Formula, Space group, Case, Method, Remark, Result
Al₄CuZnO₈, "F-43m, no. 216", -, GGA-PBEsol, -, enthalpy of formation -2.55 eV/atom
Hg₃SnS₄, "I-42m, no. 121", -, r2SCAN meta-GGA, -, calculated smallest valence-to-conduction band gap at the same k-point 1.375 eV
CaBaSi, "Pnma, no. 62", "(010) face, thickness t = 5.0 Å", GGA-PBEsol, -, work function Φ 2.03 eV
Hg₃Cd₂STe₄, "Cm, no. 8", "(010) face, thickness t = 9.0 Å", optPBE-vdW, doubtful: it includes the strain energy of another functional's geometry, surface energy per unit area 0.24 J m-2
InGa3N2As2, Pm, -, r2SCAN+SOC, -, density of electronic states g(E) within roughly 0.4 eV on either side of the Fermi level 0.082 states/eV per atom
Si₃CGe₂, "P3m1, no. 156", "Sb at the Ge position (site 1 of 2), substituted fraction x = 1/8", GGA-PBEsol, -, density of electronic states g(E) within roughly 0.4 eV on either side of the Fermi level 0.181 states/eV per atom
TiAl₄GeO₁₀, "Amm2, no. 38", "Si at the Al position (site 2 of 2), x_Si = 25%", r2SCAN meta-GGA, -, lattice parameter along the a axis 10.01 Å; unit cell dimension b 3.517 Å; lattice parameter c 9.288 Å; avg. dopant–NN distance (6 neighbors) 1.811 Å; relative change in volume per atom 2.144 %
Rb2PdI6, I4/m, "(101) surface, 19.0 Å film", SevenNet-0 (machine-learned potential), doubtful, surface energy per unit area 0.03 J m-2
AlMn₃Nb₂, "P6₃/mmc, no. 194", -, GGA-PBEsol, without LO-TO splitting, highest optical phonon frequency at Γ 449 cm-1
rock-salt stannous telluride, -, "Ru at the Sn position, substituted fraction x = 1/16", TM, doubtful: it includes the strain energy of another functional's geometry, energy of substitution 1.90 eV
PoSe₃, "Im-3m, no. 229", "(001) face, thickness t = 14.7 Å", GGA-PBEsol, -, surface energy per unit area 0.25 J m-2
AlGaIn₄N₃As₃, "Cm, no. 8", -, r2SCAN meta-GGA, -, density of electronic states g(E) within roughly 0.4 eV on either side of the Fermi level 0.147 states/eV per atom; alloy formation enthalpy from the P31m parent compounds Ga₅AlN₃As₃ and In₅AlN₃As₃ -43.25 meV/atom